Computed values

With r2SCAN+D3(BJ), we obtain for SnLi6Si2F18 in P3 a ΔH_mix relative to Li2SnF6 (P321) and Li2SiF6 (P321) of 3.611 meV per atom. Calculations on Li6Sn2SiF18 in P3 with optB88-vdW (remark: doubtful: it includes the strain energy of another functional's geometry) yield a ΔH_mix relative to Li2SnF6 (P321) and Li2SiF6 (P321) of 6.956 meV per atom.